Q: What does r²SCAN give for a neutral vacancy on the Na sublattice in Na$_3$VO$_3$S (R3c) (Na-rich)?
A: The unrelaxed E$_{form}$ is 4.64 eV and the ΔM$_{net}$ is 1 Bohr magnetons.

Q: What does r²SCAN give for the point defect V_{Ba}^{0} in Ba4La2RuSbO12 (C2/m) (under Ba-rich conditions, 4i site with fractional coordinates 0.37, 0, 0.12)?
A: The unrelaxed E$_{form}$ is 9.19 eV and the ΔM$_{net}$ is 0.0 Bohr magnetons.

Task: estimate the r²SCAN result for a neutral vacancy on the Zr sublattice in Zr$_3$GeO (Cmcm) (site 8f at 0 0.36 0.05, Zr-rich).
Answer: unrelaxed E$_{form}$ 2.72 eV and ΔM$_{net}$ 0.0 Bohr magnetons

Q: What does r²SCAN give for a neutral vacancy on the C sublattice in Mn$_3$GeC (I4/mcm) (C-rich)?
A: The unrelaxed E$_{form}$ is 0.92 eV and the ΔM$_{net}$ is 4.5 Bohr magnetons.

Task: estimate the r²SCAN result for a neutral vacancy on the O sublattice in YRuO$_3$ (Pnma) (site 8d at 0.19 0.56 0.68, O-rich).
Answer: unrelaxed E$_{form}$ 4.92 eV and ΔM$_{net}$ 0.0 Bohr magnetons

Q: What does r²SCAN give for a neutral Ti vacancy in TiRh3 (Pm-3m) (Ti-rich)?
A: The unrelaxed E$_{form}$ is 4.86 eV and the ΔM$_{net}$ is 0.0 Bohr magnetons.

Task: estimate the r²SCAN result for a neutral vacancy on the Zn sublattice in YZnPO (R$\bar{3}$m) (Zn-rich).
Answer: unrelaxed E$_{form}$ 2.06 eV and ΔM$_{net}$ 0.0 Bohr magnetons

Q: What does r²SCAN give for a neutral Co vacancy in FeCo7 (Fmmm) (site 16j at 0.25 0.25 0.13, Co-rich)?
A: The unrelaxed E$_{form}$ is 1.85 eV and the ΔM$_{net}$ is -1.4 Bohr magnetons.

Q: What does r²SCAN give for a neutral vacancy on the Al sublattice in delta-Pd$_2$Al$_3$ (P$\bar{3}$m1) (site 1a at 0 0 0, Al-rich)?
A: The unrelaxed E$_{form}$ is 2.29 eV and the ΔM$_{net}$ is 0.0 Bohr magnetons.

Task: estimate the r²SCAN result for a neutral vacancy on the Pt sublattice in YPt$_5$Al$_2$ (I4/mmm) (site 2b at 0 0 0.5, Pt-rich).
Answer: unrelaxed E$_{form}$ 1.27 eV and ΔM$_{net}$ 0.0 Bohr magnetons

Task: estimate the r²SCAN result for a neutral N vacancy in Ti8CN7 (Fm-3m) (site 4b at 0.5 0.5 0.5, N-rich).
Answer: unrelaxed E$_{form}$ 2.87 eV and ΔM$_{net}$ 0.0 Bohr magnetons

Task: estimate the r²SCAN+rVV10 result for a neutral vacancy on the Sb sublattice in CdGaSbS (R3m) (Sb-rich).
Answer: unrelaxed E$_{form}$ 3.79 eV

Q: What does r²SCAN give for a neutral vacancy on the In sublattice in SrAuIn (Pnma) (In-rich)?
A: The unrelaxed E$_{form}$ is 1.69 eV.

Q: What does r²SCAN give for a neutral vacancy on the Si sublattice in SiC (P3m1) (site 1b at 1/3 2/3 0.2, Si-rich)?
A: The unrelaxed E$_{form}$ is 8.37 eV and the ΔM$_{net}$ is 0.0 Bohr magnetons.

Task: estimate the r²SCAN result for a neutral vacancy on the In sublattice in Ag$_2$InBSe$_4$ (I$\bar{4}$) (In-rich).
Answer: unrelaxed E$_{form}$ 3.94 eV and ΔM$_{net}$ 1 Bohr magnetons

Q: What does r²SCAN give for a neutral vacancy on the Ca sublattice in CaPtSi (P2$_1$3) (Ca-rich)?
A: The unrelaxed E$_{form}$ is 3.59 eV and the ΔM$_{net}$ is 0.0 Bohr magnetons.